Simulation summary

1. freestanding (001)-oriented nonpolar Pbcn Hf$_{0.5}$Zr$_{0.5}$O$_2$ thin film with a thickness of 8 cation layers, indices defined for lattice constants 5.0, 5.7, 5.2 Å, hafnium and zirconium occupying alternate planes, nothing adsorbed: r2SCAN+rVV10 (remark: not checked against measurements) surface stress f along the 4.95 Å cell axis (f > 0 for tension) 1.23 N/m, τ$_⊥$ (surface stress normal to the 4.95 Å cell edge, tension positive) -1.53 N/m, magnitude of the surface shear stress along the 4.95 Å cell edge 0.00 N/m
2. H impurity at the fcc Cu Σ9[1-10](111)/(-1-15) asymmetric tilt grain boundary, one impurity atom per 1.00 nm²: r2SCAN (remark: only its sign was checked against measurements) change in ideal work of separation per segregant atom, Rice-Wang thermodynamic model, segregant remaining at its as-fractured site (negative if embrittling) -0.62 eV, change in work of separation per area, solute retained at the site exposed by cleavage -0.10 J/m^2
3. WO2Cl2 adsorbed on α-cristobalite SiO2(101) with 4.9 single silanols per nm², coverage 0.61 per nm², intact: rev-vdW-DF2//r2SCAN+rVV10 (remark: the same calculation in r2SCAN+rVV10 missed its lab check) binding energy to the surface (negative if bound) -0.72 eV
4. t-HfO$_2$ (space group P42/nmc) with uncompensated vacancies on 1.56% of the O sublattice, coherent with the polar phase's (111) plane at +2% biaxial strain, in its own energetically preferred orientation, Hf$_{32}$O$_{63}$ simulation cell: LDA (remark: not checked against measurements; the tetragonal cell is distorted, and is tetragonal only on average) smallest pseudocubic lattice constant 5.029 Å, pseudocubic lattice parameter b$_{pc}$, with a$_{pc}$ ≤ b$_{pc}$ ≤ c$_{pc}$ 5.037 Å, max(a$_{pc}$, b$_{pc}$, c$_{pc}$) 5.140 Å
5. one silver atom on an unsupported 1H-phase WSe$_2$ monolayer with one selenium vacancy on the upper side, at the transition state for crossing the sheet: r2SCAN+rVV10 atom height above the monolayer mid-plane -1.54 Å, Bader charge of Ag -0.02 e, Hirshfeld spin moment of Ag 0.05 Bohr magnetons, total magnetic moment 1 Bohr magnetons, shortest Ag-Se distance 2.34 Å, shortest Ag-W distance 2.52 Å
6. gaseous PH2(OMe), name: methoxyphosphine: binary-encounter-Bethe (BEB) theory on Hartree-Fock orbitals with an ωB97M-V threshold (remark: not checked against measurements) electron collisional ionisation rate coefficient in a Maxwellian plasma with kT_e = 2 eV 1.9e-16 m³/s, electron collisional ionisation rate coefficient in a Maxwellian plasma with kT_e = 3 eV 1.5e-15 m³/s, electron collisional ionisation rate coefficient in a Maxwellian plasma with kT_e = 5 eV 1e-14 m³/s, electron collisional ionisation rate coefficient in a Maxwellian plasma with kT_e = 10 eV 5.4e-14 m³/s
7. amorphous Si$_3$N$_4$, surface groups: 4.3 NH$_2$/nm² + 4.3 NH/nm², reaction N-H* + Ru(EtCp)(dmpd) → N-Ru(EtCp)* + Hdmpd (Ru(EtCp)(dmpd) = (2,4-dimethylpentadienyl)(ethylcyclopentadienyl)ruthenium) at a full inhibitor layer of acetylacetone (enol) (bound by Hacac + NH2* → C5H7O2* + NH3; 3.4 per nm²), less one molecule per cell,, 1.16 nm² supercell, gas pressure 10 Pa: transition-state theory on r2SCAN+rVV10 (remark: not checked against measurements; a higher saddle may lie on the way; crowded by its periodic images; from a constrained structure, not a true saddle; its edge-sharing tetrahedra may be unusually reactive; one patch of a glass that a learned potential made; the constraint may raise the top; the slab has a lower form; with estimated vibrations) Arrhenius activation energy E$_a$ with the adsorbed state as initial state, T = 250 °C 2.93 eV, log10 of the forward prefactor in s⁻¹ at 250 °C, with the adsorbed state as the initial state 14.3, log10 of the surface reaction rate constant relative to the adsorbed state, k in s⁻¹, T = 250 °C -14.0
8. gas-phase ion-pair dissociation e⁻ + GeFCl → GeCl⁺ + F⁻ + e⁻: ωB97M-V//ωB97X-D3(BJ) (remark: not checked against measurements) thermochemical onset at 0 K 9.41 eV
9. gaseous NiH(dmap), name: (1-dimethylamino-2-propoxo)hydridonickel: PBE0-D3(BJ)//ωB97X-D3(BJ) (remark: the singlet is spin-contaminated, so the true gap may differ much) triplet-to-singlet electronic energy change 0.37 eV
10. reaction NbH2(Cp)* → NbH2* + (Cp)* on Si-terminated NbSi2(10-12): r2SCAN+rVV10//rev-vdW-DF2 (remark: this method puts whole depositions too far uphill; the surface itself rearranges) reaction energy relative to isolated adsorbed species, without coadsorbate interactions 1.93 eV
11. non-crystalline In–Ga–Zn oxide with [In]:[Ga]:[Zn] = 1:3:2, O atom (of a hydroxyl; neighbours Ga at 1.88 Å (which has 4 O), In at 2.14 Å (5 O); H at 1.007 Å; 1.01 Å from the defect) at interstitial H (charge +1; as a hydroxyl; nearest metals Ga at 2.4 Å, In at 2.7 Å, In at 2.7 Å, Ga at 3.0 Å and Zn at 3.3 Å): LAK ΔSCF on r2SCAN geometries (remark: a learned potential made the glass; without the cell's charged background, about 0.2 eV higher per unit of positive charge) O 1s core-level shift (CLS) from the mean O binding energy in the pristine film 1.34 eV
12. tellurium-I, interstitial Cr: r2SCAN+rVV10 with HSE06 band edges (remark: an unsure finite-size correction; a lower state may be missing; a charge may not be stable; such peaks were too low in GaN; this method missed its lab check on levels) peak emission energy E$_{em}$ for electron capture at charge +2 (if radiative) 0.29 eV
13. amorphous InGaZnO$_4$ quenched at 3 K/ps, O atom (bonded to 2 In and 1 Ga; 3.89 Å from the defect) at an O vacancy holding one H (charge +1; as H on metal; the missing O was bonded to 1 In and 2 Ga; nearest metals Ga at 1.5 Å, Ga at 2.0 Å, In at 2.5 Å, In at 3.2 Å and Ga at 3.6 Å): r2SCAN (remark: not checked against measurements; a learned potential made the glass; includes a lasting rearrangement of the glass; without the cell's charged background, about 0.2 eV higher per unit of positive charge; with the core hole its sign may differ) O 1s binding energy shift without final-state effects, relative to the O average in the defect-free film -0.27 eV, defect-induced initial-state shift in the O 1s binding energy of the same atom -0.29 eV
14. bare Ru(0001), isopropanol adsorbed, 1.01 nm² cell: transition-state theory on optB88-vdW//r2SCAN+rVV10 (remark: not checked against measurements) molecular desorption activation energy from the local Arrhenius slope at 250 °C 0.86 eV, log10 of the rate constant for non-dissociative desorption in s⁻¹ at 150 °C 6.3, log10 of the rate constant for non-dissociative desorption in s⁻¹ at 250 °C 8.3, log10 of the rate constant for non-dissociative desorption in s⁻¹ at 350 °C 9.6, log10 of the rate constant for non-dissociative desorption in s⁻¹ at 450 °C 10.6
15. aluminum replacing hafnium paired with a vacancy of oxygen at the 180-degree domain wall on (010) in polar orthorhombic (Pca21) HfO$_2$, wall: locally Pbca with tetragonal pattern reversed and polar layers in register, charge: +1, defect positions: (0, 0, 0) and (-0.25, -0.25, 0.25) in nonpolar parent cell, site: O (CN 3), wall area per complex: 53 Å²: r2SCAN on r2SCAN+rVV10 geometries (remark: not checked against measurements; the wall slides freely from some places; uncorrected for its images' field, which can attract the wall) binding energy of the defect to the domain wall, positive for attraction -0.026 eV
16. amorphous In-Zn-O with In:Zn = 1:3, O atom (bonded to 2 In and 3 Zn; 3.86 Å from the defect) at interstitial H (charge +1; as a hydroxyl; nearest metals Zn at 2.5 Å, In at 2.6 Å, Zn at 2.6 Å, Zn at 2.6 Å and Zn at 2.6 Å): LAK on r2SCAN geometries (remark: such values missed their lab check; a learned potential made the glass) C_Q(¹⁷O) -1.75 MHz